Computed values

According to DFT-PBEsol, monoclinic Li-Ni-Ir-Zn compound Li3NiIr5Zn(113) (space group Cm, No. 8) (nonmagnetic calculation) has a surface energy of 2.05 J/m².

At the r²SCAN+rVV10 level, tetragonal gold indium telluride AuIn5Te8(001) (space group P-42m, No. 111) shows a surface energy of 0.19 J/m².

According to DFT-r2SCAN, rhombohedral yttrium indium telluride YInTe2(0001) (space group R-3m, No. 166) has a surface energy of 0.14 J/m².

According to DFT-r2SCAN, the (201) surface of LiCaO (space group P42/mmc) has a surface energy of 0.30 J/m².